Within r2SCAN+rVV10, HfO$_2$ in the polar orthorhombic Pca2_1 phase (coherent with the (111) plane of the polar phase at -1% biaxial strain, in its own most stable orientation) is found to have a cell volume normalised by the number of cation sites of 32.71 Å^3 and an average in-plane normal stress, (σ$_1$ + σ$_2$)/2, tension positive of -4.3 GPa. Within LAK with a full core hole on r2SCAN geometries, an O atom (neighbours Ga at 1.82 Å (which has 4 O), In at 2.02 Å (6 O), Zn at 2.06 Å (5 O)) in amorphous InGaZnO4 (cooled at 270 K/ps) (defect-free, quenched sample 3, 1 eV broadening, energy scale calibrated to ZnO's measured peak) (remark: such values missed their lab check; a learned potential made the glass) is found to have an oxygen K-edge XAS onset (0.25 Mb cross-section threshold) of 531.71 eV, a center of mass of the O K-edge XAS spectrum between 528 and 548 eV of 538.48 eV, a position of the 1st of 4 absorption peaks at the O K edge of 533.1 eV, a hν at the 2nd of 4 O K-edge absorption maxima of 535.1 eV, a hν at O K-edge XAS peak 3 of 4 of 539.7 eV and an O K-edge XAS peak position (4th of 4 peaks) of 545.5 eV. Within HSE06-D3(BJ)//r2SCAN+rVV10 with a CCSD(T) cluster correction, the etch step (*O)3Si(CH3) + HCl(g) → (*O)3SiCl + CH4(g) (HCl replacing CH3) on low-cristobalite SiO$_2$(101) carrying 4.9 single silanol (≡Si–OH) sites per nm² (periodic slab with a lateral area of 1.63 nm²) (remark: r2SCAN+rVV10 missed its lab check on barriers) is found to have a reaction barrier measured from the adsorbed initial state of 2.26 eV, a transition-state energy relative to the separated reactants of 1.87 eV and an E(TS) − E(adsorbed products) of 2.87 eV. gaseous AsHCl2 (name: dichloroarsine) was studied in CCSD(T)//ωB97X-D3(BJ) (remark: not checked against measurements), where its IE_ad equals 10.03 eV, its adiabatic electron affinity (AEA) equals 1.68 eV and its vertical detachment energy (VDE) of the anion equals 3.78 eV. Within r2SCAN + T-matrix and Boltzmann transport, substitutional Ta on the Al site in alpha-aluminum oxide (space group R-3c) (defects of charge +2 at 1×10²⁰ cm⁻³, no scattering by free electrons or holes, mean over crystal directions) (remark: this method missed its lab check on dopants that give free carriers; the defect's scattering is probably a little low; may not be converged in the phonon mesh) is found to have a reduction in lattice thermal conductivity at room temperature of 36 % and a defect-induced thermal resistivity at room temperature of 14 m K/kW. Within optB88-vdW//rev-vdW-DF2, cubic Al$_{12}$Mo (space group Im-3) (remark: not checked against measurements) is found to have a free energy of formation at 200 °C from harmonic phonons of -0.128 eV atom⁻¹, a free energy of formation at 300 °C from harmonic phonons of -0.125 eV atom⁻¹ and a free energy of formation at 400 °C from harmonic phonons of -0.123 eV atom⁻¹. Within RPBE//rev-vdW-DF2, NH$_3$* + O* → NH$_2$* + OH* on Ru(10-15) (8.9 O/nm² precoverage) (simulation cell of 1.35 nm² in the surface plane) (remark: not checked against measurements; the layer rearranges into a higher form than its reference, and a lower one may exist; the search may have missed a lower arrangement of the layer) is found to have a surface reaction energy ΔE, each adsorbate in its own cell of -0.48 eV. Within optB88-vdW//rev-vdW-DF2, the reaction Ta(CH3)4Cl* → Ta(CH3)3Cl* + CH3* on Al-terminated Al3Ta(110) (remark: this method puts whole depositions too far uphill) is found to have a surface reaction energy ΔE, each adsorbate in its own cell of -0.85 eV. Within hybrid DFT (HSE06), C on O's site in HfZrO4 (space group Pc) (polar orthorhombic phase, Hf and Zr in alternate (001) planes, charge +3, spin 1/2, on the O site with 2 Hf and 2 Zr at a mean 2.19 Å, about C1 symmetry, nucleus: Hf with 7 O at 2.03 to 2.25 Å, 3.2 Å from the atom with the most spin) is found to have a net spin within the atom's Voronoi cell of 0.011 electrons, an integrated s spin density inside the atomic PAW sphere of 0.001 electrons, a p-orbital spin population in the atom's PAW sphere of 0.001 electrons and an atomic d spin population ρ$_d$ (PAW sphere) of 0.009 electrons. The reaction C=C + H2O → C(OH)-CH of one molecule with one C=C bond in hydrogenated a-C containing 36 atom % H (C$_{96}$H$_{54}$ supercell) (at one 1.37 Å bond picked for a low product, with the attacked C bonded to 1 H and 2 C, and the double bond's other C to 3 C at angles of 108° and 127° to the bond, in the product) was studied in r2SCAN+rVV10 (remark: the glass is a bond-switching model), where its net atomic charge on the attacked C (Bader) equals 0.55 e, its Bader charge of the double bond's other C equals -0.02 e, its Bader charge on the O atom of the molecule equals -1.20 e and its Bader charge of the transferred hydrogen equals 0.05 e. NH3 adsorbed on Mo(110) precovered with 1.1 C6H6 per nm² (1.75 nm² cell) was studied in rev-vdW-DF2 (remark: this method missed its lab check on clean surfaces), where its binding energy to the surface (negative if bound) equals -1.03 eV. *CH$_2$CH → *CH$_2$C + *H on C54-TiSi$_2$(111) (Si-terminated) was studied in harmonic transition-state theory on rev-vdW-DF2 (remark: this method missed its lab check on barriers), where its log10 of the forward rate coefficient in s⁻¹ at 200 °C equals 2.6, its log10 of the forward rate coefficient in s⁻¹ at 300 °C equals 4.5, its log10 of the forward rate coefficient in s⁻¹ at 400 °C equals 5.8 and its log10 of the backward rate constant in site⁻¹ s⁻¹ at 300 °C and unit coverages equals 6.3. the aqueous oxidation of the Ge-H bond of GeH(GeH3)2-H (a cluster model of germanium) by HO2⁻ (2 further explicit waters, etchant at 1 mol/L, one-step oxidation) was studied in ωB97M-V/C-PCM//B3LYP-D4 (remark: this method missed its lab check), where its Gibbs free energy of the reactant complex relative to the separated reactants at 25 °C equals 37.8 kJ/mol and its Gibbs energy ΔG of the post-reactive complex relative to the reactants at infinite separation (25 °C) equals -332.8 kJ/mol. Methylsilane adsorbed on Si(100)-(2×1) with two H per dimer, one on each dimer atom (lateral cell area: 1.18 nm²) was studied in r2SCAN+rVV10, where its nearest-neighbour distance from the molecule's Si to surface H equals 2.93 Å. initially bare NiAl(110), after adsorbing 13.0 O per nm² (0.92 nm² cell) was studied in r2SCAN+rVV10 (remark: a rebuilt layer, which a real surface needn't reach; r2SCAN+rVV10's magnetism here may be an artefact), where its avg. Bader partial charge prior to modification, surface Al binding 1 added O equals 1.51 e, its post-modification mean Bader charge of surface Al bound to 1 added O equals 1.97 e, its initial mean bond distance to back-bonded Ni neighbours, intact bonds, for surface Al that takes up 1 added O equals 2.510 Å and its average length of the unbroken Al–Ni back bonds after surface modification, for surface Al atoms with 1 added O attached equals 2.518 Å. Ta(NtBu)(NEt2)3 adsorbed on β-Si3N4(0001) with 6.0 F and 6.0 NH per nm² (coverage 0.67 per nm², intact) was studied in r2SCAN+rVV10, where its surface deformation energy equals 0.01 eV, its distortion energy of the adsorbate, E$_{dist}$,ads equals 0.07 eV, its ΔE$_{int}$ of the deformed adsorbate and slab equals -0.97 eV and its dispersion component of the adsorption energy from the nonlocal correlation functional equals -0.80 eV.